Calculations on the reaction O-H* + InCp → O-In* + CpH (InCp = (cyclopentadienyl)indium) at a full inhibitor layer of (dimethylamino)trimethylsilane (bound by SiMe3(NMe2) + H* → SiC3H9* + C2H7N; 2.5 per nm²) on a-HfO2 with an OH site density of 6.7 sites/nm² (10 Pa gas pressure, 1.19 nm² cell) with transition-state theory on r2SCAN+rVV10 (remark: not checked against measurements; one patch of a glass that a learned potential made; with estimated vibrations) yield a log10[k_des(product) (s⁻¹)] at 250 °C of 12.1 and a base-10 logarithm of the reactive sticking coefficient, 250 °C of -8.8.